Calculated properties

GGA-PBEsol run on trigonal Pt4AlTlP3I3 [P3m1, No. 156] finished: formation energy per atom = -0.29 eV atom⁻¹
r²SCAN run on Pd2Pt2GeSi3 [Pm] (remark: doubtful: it includes the strain energy of another functional's geometry) finished: formation energy per atom = -0.57 eV atom⁻¹
GGA-PBEsol run on rhombohedral Mg2TiSnO6 [R3, No. 146] finished: formation energy per atom = -2.57 eV atom⁻¹
GGA-PBEsol run on monoclinic Sr3Zn6Sb2As4 [C2/m, No. 12] finished: formation energy per atom = -0.58 eV atom⁻¹